Calculated properties

crystal; symmetry; system; theory; remark; result
MgLa3Al2; P-3m1; substitutional Sr on the La site (Sr(La)) (next to 4 Al and 4 Mg), site fraction 1/18; DFT (r2SCAN); -; DOS within ~0.4 eV of E_F 0.699 states/eV per atom
ordered Hg0.2Zn0.8S0.2Te0.8(11-20); R3m; 4.3 Å thick layer; DFT (r2SCAN); -; E_vac − E_CBM 3.23 eV
MgCrF6(11-20); P312; 7.2 Å thick layer; DFT (PBEsol); -; specific surface energy 0.87 J/m^2
VNiGa(11-20); P63/mmc; 8.2 Å thick layer; r2SCAN+SOC; -; work function φ 4.97 eV
scheelite-type neodymium arsenate(001); -; 5.7 Å thick layer; DFT (PBEsol); -; E_vac − E_CBM 5.34 eV
BaGa2Ge2; P-3m1; -; BLYP; -; DOS within ~0.4 eV of E_F 0.367 states/eV per atom
NiGa4Al; I4/mcm; substitutional In on the Ga site (In(Ga)), site fraction 1/16; DFT (r2SCAN); -; "lattice parameter along the a axis 6.265 Å; unit-cell parameter c 9.704 Å; mean dopant-site bond length (CN = 9) 2.801 Å; relative change in volume per atom 2.044 %"
HfZr3N4; P4/mmm; -; GAM; -; DOS within ~0.4 eV of E_F 0.343 states/eV per atom
WMo2Cr(110); F-43m; 4.3 Å thick layer; PBEsol+SOC; -; maximum absolute m_orb over all atomic sites 0.006 Bohr magnetons
α-HGaO2; Pnma; (010) surface, 5.9 Å film; SevenNet-0 (machine-learned potential); -; specific surface energy 0.90 J/m^2
BaRh2In(10-10); R-3m; 5.3 Å thick layer; PET-OMAD-S (machine-learned potential); -; specific surface energy 0.77 J/m^2
CuSO4; P21/m; -; optB86b-vdW+SOC; not the ground state; net magnetization 0.17 μ_B/atom